According to LAK on r2SCAN geometries, a Zn atom (bonded to 4 O; 3.50 Å from the defect) at interstitial H (charge -1; as a hydroxyl; nearest metals Ga at 2.4 Å, Zn at 2.5 Å, Ga at 2.7 Å, In at 2.9 Å and Zn at 3.0 Å) in low-density a-InGaZnO4 model with ρ = 5.53 g·cm⁻³ (remark: such values missed their lab check; a learned potential made the glass; metals trap two of the electrons, and in HSE06 such forms are almost never as stable as charge +1; includes a lasting rearrangement of the glass) has a quadrupole coupling C_Q of ⁶⁷Zn of 40.0 MHz. At the rev-vdW-DF2//r2SCAN+rVV10 level, HNMe2 adsorbed on AlN(0001), with NH2 on three in four of the top Al atoms and NH3 on the rest (coverage 1.00 per nm², intact) (remark: not checked against measurements; the slab has an unscreened polarization field) shows an adsorption energy (negative if bound) of -0.43 eV. At the one-shot HSE06 on r2SCAN+rVV10 orbitals and geometries level, a freestanding Hf0.5Zr0.5O2 membrane with (110) faces and 8 cation layers, derived from the monoclinic P21/c polymorph (Hf and Zr in alternate planes, at +1.5% biaxial strain, bare) (remark: this method missed its lab check; the k-mesh can miss a band edge) shows an ionisation energy (from the bulk band edge, face with the higher vacuum level) of 6.84 eV and an ionisation energy (from the bulk band edge, face with the lower vacuum level) of 6.81 eV. According to HISS, Nb in an interstitial position in c-Si (net spin 3 μB at charge +2 and 2 μB at charge +1) (remark: from an extrapolated curve; such barriers missed their lab check, and real ones can be far lower) has a classical capture barrier from the configuration-coordinate curves (electron capture at charge +2) of 1.78 eV. At the r2SCAN+rVV10 level, an In atom (bonded to 3 C, and to O of the surface) of intact adsorbed InMe3 on α-cristobalite SiO2(101) with 2.4 OSiMe3 and 2.4 OH per nm² (coverage 0.61 per nm²) (remark: one of several forms of this termination) shows a shortest bond length In-C of 2.17 Å, a longest bond length In-C of 2.19 Å, a bond length In-O (to the surface) of 2.42 Å and a height above the adsorbate-free surface's top heavy atom of -1.3 Å. At the RPBE on rescaled r2SCAN geometries level, the Cu-O pair (Cu on Al's site and interstitial O) in Al (Fm-3m) (108-site supercell) (remark: not checked against measurements; takes r2SCAN's k-mesh correction, which is too large for this functional; may not be converged with the k-mesh) shows a binding energy (of the most stable configuration found, positive if they attract) of 0.034 eV. According to r2SCAN+rVV10, the reaction Ge2H6 → Ge2H5* + H* (with the H going to the surface's N, opening one of the surface's Si-N bonds) on amorphous Si3N4 with 4.3 NH2 and 4.3 NH per nm² (1.16 nm² cell) (remark: its edge-sharing tetrahedra may be unusually reactive; one patch of a glass that a learned potential made; the slab has a lower form) has a length of the new H-N bond in the product of 1.02 Å and a length of the new Ge-Si bond in the product of 2.40 Å. At the DFT-HSE06 level, Fe incorporated on the Zr sublattice in m-ZrO2 (charge -1, spin 5/2, about C1 symmetry, nucleus: Fe with 6 O at 1.96 to 2.34 Å, part of the defect and with the most spin) (remark: transition-metal guests' couplings missed their lab check; the orbital term is left out, and may be large) shows a principal ⁵⁷Fe hyperfine value (smallest in size) of -20.9 MHz, a principal ⁵⁷Fe hyperfine value (middle in size) of -21.2 MHz, a principal ⁵⁷Fe hyperfine value (largest in size) of -21.3 MHz and a core-polarization part of the isotropic ⁵⁷Fe hyperfine coupling of -30.0 MHz. At the RPBE ΔSCF on r2SCAN+rVV10 geometries level, a surface Mo atom (bonded to 10 Mo, and to C and O of the adsorbate; 0.1 Å above the adsorbate-free surface's top heavy atom; one of 6 alike) beside the adsorbed product of the step W(CO)6 → W(CO)5* + CO* on bare Mo(110) slab (coverage 0.89 per nm²) (remark: its lab check passed, but had no case like this; the product may have lower forms) shows a core-level Mo 3d5/2 binding energy (from the Fermi level, calibrated to one measured line) of 227.81 eV and a core-level Mo 3d5/2 binding-energy shift (relative to the substrate's own line) of -0.09 eV. According to HISS, an O vacancy near the interface of Si4O5N2 on Si(001) (0.3 Å into the amorphous Si4O5N2 from interface 1, total charge 0, reaction: Si-Si + H2O → Si-OH + H-Si) (remark: one path at one site in one model; an end point may not be fully relaxed; the path dips below its start; the path dips below its end; not checked against measurements) has a reaction energy (final less initial state) of -0.49 eV. According to r2SCAN+rVV10, the reaction SiMe3Cl → SiC3H9* + Cl* (SiMe3Cl = chlorotrimethylsilane) on OH-terminated amorphous Al2O3 (7.2 OH nm⁻²) (1.11 nm² cell) (remark: not checked against measurements; one patch of a glass that a learned potential made; the slab has a lower form) has a reaction energy (from the separated reactants to the adsorbed products) of -0.95 eV. At the DFT-r2SCAN level, Ti substituting for Al at the Σ5 (310)[001] symmetric tilt grain boundary in L12 Al3Sc (most stable site, one solute atom per 1.06 nm²) shows a shortest Ti-Al distance from the solute of 2.62 Å, a shortest Ti-Sc distance from the solute of 3.11 Å, a Bader charge of the Ti solute of 0.62 e, a Hirshfeld magnetic moment of the Ti solute of 0.45 μB and a Voronoi volume of the Ti solute of 16.5 Å³. According to rev-vdW-DF2, AlH(CH3)F adsorbed on Al/Rh-terminated RhAl(110) has a zero-point energy change on adsorption of 0.03 eV, a net Bader charge on the adsorbate of 0.17 e, a work function change on adsorption (one adsorbate per 1.01 nm²) of -0.08 eV and a highest harmonic wavenumber of the adsorbate of 3012 cm-1. According to DFT-r2SCAN, CrB-type CaSi (Cmcm) (remark: not checked against measurements) has a Fermi surface area summed over both spins of 9.86 Å⁻², a mean Fermi velocity of 4.67 ×10⁵ m/s and a density of states at the Fermi level of 0.357 states/(eV atom). According to DFT-r2SCAN, hcp Ru (11-22)[1-100] symmetric tilt grain boundary containing Al (one solute atom per 0.95 nm²) (remark: only its sign was checked against measurements; the host has moments that may be an artifact) has a Rice-Wang change in the work of separation per solute atom (negative if embrittling) (solute at its most stable site on either fracture surface) of -0.89 eV and a change in the work of separation per area (solute at its most stable site on either fracture surface) of -0.15 J/m². According to DFT-PBEsol, polar orthorhombic (Pca21) HfO2 with Cd on 9.38% of the cation sites and compensating vacancies on 4.69% of the O sites (stress-free, one quasi-random Hf29Cd3O61 cell, single domain, axis 1 the long one and 3 along the polarization as counted from fluorite) (remark: not checked against measurements) has a piezoelectric constant d33 of -1.9 pm/V, a piezoelectric constant d31 of 0.3 pm/V, a piezoelectric constant d32 of -2.7 pm/V, a piezoelectric constant d15 of 3.9 pm/V, a piezoelectric constant d24 of 8.7 pm/V and a piezoelectric constant d33,f of a clamped film (along c) of -2.77 pm/V. According to r2SCAN on HSE06 geometries, Si on Ga's site next to a vacancy of Ga in wurtzite GaN (P63mc) (charge 0, spin 1, about C1 symmetry, nucleus: Ga with 4 N at 1.93 to 1.95 Å, 1.93 Å from the atom with the most spin) (remark: the ground state is unsure; the isotropic part lacks core polarization; in a test radical the isotropic part was over 25% off the all-electron value) has an isotropic ⁶⁹Ga hyperfine coupling a of -49.5 MHz and an axial ⁶⁹Ga hyperfine coupling b (A∥ = a + 2b) of 1.68 MHz. At the ωB97M(2)//PBE0-D3(BJ) level, the gas-phase reaction GaF3(thf) → GaF3 + THF (thf: tetrahydrofuran) (remark: this method missed its lab check) shows a bond dissociation enthalpy at 298 K of 137.3 kJ/mol. According to LAK on r2SCAN geometries, an H atom (neighbours Zn at 1.62 Å (which has 3 O), In at 2.01 Å (5 O); nearest O at 2.65 and 2.70 Å) at an O vacancy holding one H (charge +1; as H on metal; the missing O was bonded to 3 In and 1 Zn; nearest metals In at 1.9 Å, Zn at 2.0 Å, In at 2.5 Å, In at 3.1 Å and Zn at 3.5 Å) in a-InGaZnO (In:Ga:Zn = 4:2:3) (remark: such values missed their lab check, which had only other elements; a learned potential made the glass) has a quadrupole coupling C_Q of ²H of 0.077 MHz and a field-gradient asymmetry η of 0.15. At the DFT-r2SCAN level, near-interfacial V_O defect containing 2 added H atoms, a-Al2O3 on a-In3GaZn2O8 (6.7 Å into the amorphous In3GaZn2O8 from interface 2) (remark: one site in one model; the defect moves or rebonds away from this site; a lower structure may be missing; the passivant doesn't stay bonded at the defect; an unsure charge correction; not checked against measurements) shows a binding energy (positive if bound) relative to 2 separate atoms of interstitial H 5.3 Å into the amorphous In3GaZn2O8 (Fermi level at the VBM of amorphous In3GaZn2O8) of -1.82 eV, a binding energy (positive if bound) relative to 2 separate atoms of interstitial H 5.3 Å into the amorphous In3GaZn2O8 (Fermi level at mid-gap of amorphous In3GaZn2O8) of -1.82 eV and a binding energy (positive if bound) relative to 2 separate atoms of interstitial H 5.3 Å into the amorphous In3GaZn2O8 (Fermi level at the CBM of amorphous In3GaZn2O8) of -1.82 eV. According to r2SCAN+rVV10, Ge(111), with one H on each top Ge atom, after replacing 0.8 H per nm² by I (1.25 nm² cell) (remark: this method missed its lab check on level shifts) has a highest occupied level of the slab (relative to vacuum) of -4.80 eV and a lowest unoccupied level of the slab (relative to vacuum) of -4.00 eV. At the DFT-HSE06 level, N on O's site next to N on O's site in bixbyite In2O3 (Ia-3) (charge +1, spin 1/2, about C2 symmetry, nucleus: N with 1 N at 1.40 Å and 3 In at 2.22 to 2.30 Å, part of the defect and with the most spin, mean of 2 alike) shows an isotropic ¹⁴N hyperfine coupling a of 18.0 MHz, an axial ¹⁴N hyperfine coupling b (A∥ = a + 2b) of 22.9 MHz, a quadrupole coupling eQVzz/h of ¹⁴N of -3.97 MHz, a field-gradient asymmetry η of 0.51, a net spin on the atom (in its Voronoi cell) of 0.442 electrons and a net s spin on the atom (in its PAW sphere) of 0.012 electrons. According to ωB97M-V/SMD//B3LYP-D4 with no outer waters, water-solvated HNO3 (singlet, protonated at O; ligand, in any protonation state: nitrate) has a HOMO energy of -11.897 eV, a LUMO energy (may be a diffuse state) of 0.275 eV, a continuum solvation energy of -13.8 kJ/mol and a dipole moment of 3.68 D. According to r2SCAN+rVV10, vacancy-compensated Mg-doped Pca2₁ ZrO2, Mg on 3.12% of cation sites and vacancies on 1.56% of O sites ((001) film at +2% biaxial strain, one quasi-random Zr31MgO63 cell, uniform polarization reversal through the tetragonal structure) (remark: the tetragonal structure is no minimum here, so the path may pass by others) has a mean travel of the anions relative to the cations of 0.489 Å and an effective charge of an anion over its travel of -1.89 e.